First-principles data

According to DFT-r2SCAN, La5Ni2Ge (I4/mcm) has a B0 of 52 GPa.

At the DFT-r2SCAN level, Pd6Ga2Sb (P-62m) shows a B0 of 140 GPa.

According to DFT-r2SCAN, CsB9H14 (P-1) has a B0 of 9 GPa.

At the r²SCAN+rVV10 level, Sr2AlGeP (P21/m) shows a B0 of 39 GPa.